According to r2SCAN+rVV10, Nb2VO6 (niobium vanadium oxide) [P4_2/mnm, No. 136] has a mass per unit volume of 5.41 g/cc, a formation energy with respect to competing phases of -12 meV per atom and a cohesive energy of the solid of 6.82 eV per atom.
At the r2SCAN+U+rVV10 level, Fe2PdCl8 [C2/m] shows an atomic volume of 26.1 Å³/atom.
According to HSEsol, La2NH3 [P-3m1, No. 164] has a formation enthalpy of -1.00 eV per atom.
At the r2SCAN meta-GGA level, KHg4As3 [R-3m] shows a net magnetic moment μ of 0.00 μB per atom.
According to r2SCAN meta-GGA, NaAgCuF6 (sodium silver copper fluoride) [C2/c, No. 15] has a largest site-resolved magnetic moment of 1.11 Bohr magnetons and a magnetization of 0.10 T.
According to r2SCAN+U, YFeB2O6 [R32, No. 155] has a formation enthalpy of -2.80 eV per atom.
At the r2SCAN meta-GGA level, MnNaIO6 [P312, No. 149] shows a mass per unit volume of 4.47 g/cc, a formation energy with respect to competing phases of -17 meV per atom and a cohesive energy of the solid of 3.73 eV per atom.
At the r2SCAN+U level, MgCoO(AsO4) [C2/c] shows a calculated minimum direct band gap of 1.69 eV.
At the r2SCAN meta-GGA level, SrTh4O9 (strontium thorium oxide) [I-4, No. 82] shows a mass per unit volume of 8.57 g/cc, a formation energy with respect to competing phases of 77 meV per atom and a cohesive energy of the solid of 7.60 eV per atom.
According to r2SCAN+rVV10, Al2Li2SeSCl4 [P1, No. 1] has a mass per unit volume of 2.28 g/cc, a formation energy with respect to competing phases of 33 meV per atom and a cohesive energy of the solid of 3.87 eV per atom.
According to r2SCAN+U, Li4CoPtO6 [C2] (remark: the magnetic order is undecided) has a largest site-resolved magnetic moment of 1.11 Bohr magnetons, a magnetization of 0.11 T and an energy advantage of parallel spin alignment over the best alternative arrangement of 0.0 meV per magnetic atom.
At the HSE06 hybrid DFT level, MnSr2O3F [P4/nmm, No. 129] shows a largest site-resolved magnetic moment of 3.17 Bohr magnetons and a magnetization of 0.00 T.